Calculations on rhombohedral Hf2ZrTiN4 (space group R-3m) with DFT (PBEsol) yield a density of states within about 0.2 eV of the Fermi level of 0.334 states/eV per atom, a shear modulus (Hill average) of 175.7 GPa, a Young's modulus (Hill average) of 434.9 GPa, an elastic constant C11 of 498.7 GPa, an elastic constant C12 of 144.0 GPa and an elastic constant C13 of 185.8 GPa.

Calculations on a (1 1 0)-oriented tetragonal Ag3CuAl3 surface (space group I4mm) (film 4.2 angstroms in thickness) with HISS yield a work function of 4.18 eV.

Calculations on tetragonal Cu2HgSiS4 (space group I-42m) with AM05 (remark: doubtful: it includes the strain energy of another functional's geometry) yield an energy of formation of -0.36 eV/atom.

Calculations on a (1 1 0)-oriented tetragonal Hf2TaNi surface (space group P4/mmm) (film 8.8 angstroms in thickness) with r2SCAN+rVV10 yield a theoretical band gap of 0.00 eV.

Calculations on a (1 1 0)-oriented full-Heusler NbNi2Ga surface (film 8.4 angstroms in thickness) with r2SCAN meta-GGA yield a density of states within about 0.2 eV of the Fermi level of 0.715 states/eV per atom.

With HSE06 hybrid DFT, we obtain for a (1 0 0)-oriented orthorhombic KCO2H surface (space group Cmcm) (film 8.8 angstroms in thickness) a theoretical band gap of 6.30 eV.

With PET-OMat-S (machine-learned potential), we obtain for a (0 1 0)-oriented monoclinic Fe2PtNi4 surface (space group Cm) (film 6.4 angstroms in thickness) a surface energy of 2.23 J/m2.

Calculations on AgCuNiSn (space group R-3m) with PET-OMat-S (machine-learned potential) yield an elastic constant C44 of 26.60 GPa, a Poisson's ratio (Hill average) of 0.384, a longitudinal speed of sound in a polycrystal of 4.026 km/s, a transverse speed of sound in a polycrystal of 1.750 km/s and an elastic Debye temperature of 236.8 K.

Calculations on a neutral O vacancy (site 4 of 4) in MgCrP2O7 (space group C2) (33-atom cell, from the pure elements) with WC (remark: doubtful: it includes the strain energy of another functional's geometry) yield a defect formation energy of 4.08 eV.

Calculations on a (1 0 1)-oriented tetragonal Ba2La4Sb3O2 surface (space group I4/mmm) (film 14.5 angstroms in thickness) with WC yield a density of states within about 0.2 eV of the Fermi level of 0.580 states/eV per atom.

Calculations on neutral antisite gold on the nickel sublattice (Au_Ni) in cubic Ni4AuS8 (space group F-43m) (supercell size: 26 atoms) with HSEsol yield a density of states within about 0.4 eV of the Fermi level of 0.407 states/eV per atom.

With HSE06 hybrid DFT, we obtain for Ru5CoAl6 (space group Cmmm) a density of states within about 0.4 eV of the Fermi level of 0.514 states/eV per atom.

With DFT-LDA, we obtain for As substituting for Bi (site 2 of 2) in Bi2SbSe3 (space group P-3m1) (1 in 12) (remark: doubtful: it includes the strain energy of another functional's geometry) a substitution energy of 0.72 eV.

With r2SCAN meta-GGA, we obtain for a (1 0 0)-oriented monoclinic Ti2VPd8 surface (space group C2/m) (film 13.1 angstroms in thickness) a density of states within about 0.2 eV of the Fermi level of 0.728 states/eV per atom.

With r2SCAN meta-GGA, we obtain for chlorine substituting for sulfur (Cl_S) (site 2 of 2) in tetragonal Sc4CS3 (space group I4/mmm) (1 of 12 replaced) a lattice constant a of 5.094 Å, a lattice constant c of 10.26 Å, a mean distance from the doped site to its 6 nearest neighbours of 2.654 Å and a change in volume per atom of 0.108 %.

With SevenNet-l3i5 (machine-learned potential), we obtain for the (001) surface of NaRhF6 (space group Fm-3m) (12.5 Å film) a surface energy of 0.09 J/m2.